HfSnS4 (space group Imma) / GGA-PBE / shear modulus (Hill average) 24.21 GPa / Young's modulus (Hill average) 60.02 GPa
Li2MgPb (space group #194), (0001) surface plane, film thickness 4.3 Å / GGA-PBE / ionization energy 2.6 eV